Calculated properties

At the r2SCAN level, orthorhombic Au-In compound Au3In [#59] shows a largest In–ligand distance in the first coordination shell of 3.036 Å. According to r2SCAN, monoclinic indium gallium aluminum arsenide In3Ga4AlAs8 [#6] (+1% biaxial strain parallel to (010)) has a largest In–ligand distance in the first coordination shell of 2.657 Å and an ε⊥ (normal to the (010) plane) of -0.597 %. At the r2SCAN level, orthorhombic In5N2Sb3 [#44] (pressurized to 2 GPa) shows a largest In–ligand distance in the first coordination shell of 3.377 Å and a ΔV/V of -3.087 %. According to r2SCAN, orthorhombic Mg2In4AlZnSn4 [#23] (-1.5% biaxial strain parallel to (010)) has a largest In–ligand distance in the first coordination shell of 3.320 Å and an ε⊥ (normal to the (010) plane) of 0.875 %.